Calculations on a shorted capacitor of polar (Pca21) HfO2 (001) between Mo(110) electrodes (8 cation planes thick, bcc Mo strained to fit the film, abrupt single-domain model, polarization counted from cubic fluorite, polarized from bottom to top, with one O moved from the film's outermost layer into the electrode at the top interface, one per 79 Å², neutral cell) with PBEsol with a finer k-mesh on r²SCAN+rVV10 geometries (remark: the same calculation in r2SCAN+rVV10 missed its lab check) yield a film-to-electrode O transfer energy ΔE of 2.29 eV.

With HSE06, we obtain for the (Ge_Y + V_O) complex in cubic Y2O3 (charge -2, spin 1/2, on the Y site with 6 O at a mean 2.28 Å, about C1 symmetry, nucleus: O with 3 Y at 2.15 to 2.23 Å, 3.29 Å from the atom with the most spin) a N_p↑ − N_p↓ in the atom's PAW sphere of 0.019 electrons.

Calculations on the reaction Ru(cyclo[CH2CHCHCHCHCH])(PhEt)* → Ru(PhEt)* + cyclo[CH2CHCHCHCHCH]* on Ru(0001) (PhEt: ethylbenzene) with optB88-vdW//rev-vdW-DF2 (remark: the same calculation in rev-vdW-DF2 missed its lab check; an adsorbate's ring lies on the surface, and has nearly left its metal; only an estimate, as no saddle converged) yield a barrier height from the adsorbed reactant to the transition state of 0.21 eV.

With r²SCAN+rVV10, we obtain for a top Sn atom (originally bonded to 6 F) carrying 1 dmae (the surface has 1 F fewer; dmae = 2-dimethylaminoethoxide) on SnF4(001) (1.65 nm² cell) a QTAIM charge of the Sn atom of 2.68 e, a total Bader charge on the ligands of -0.25 e, a displacement of the Sn atom away from the surface of 0.25 Å, a shortest bond length between the Sn atom and the surface of 2.11 Å and a number of surface atoms still bonded to the Sn atom of 4.